* Y4Zr3O12 (space group P-1): Slack's formula on r2SCAN's elastic constants lattice thermal conductivity at 300 K from the Slack model 8.0 W/(m·K)
* LaMg4Rh2 (space group P42/mnm): r²SCAN density 5.13 g/cc, energy above the convex hull of competing phases 16 meV/atom, E_coh 3.54 eV atom⁻¹, DOS at the Fermi level 0.36 per eV per atom